Simulation summary

We ran LDA (VWN) on YAlO3 (Pnma) and found that its calculated E_g (direct) is 5.548 eV.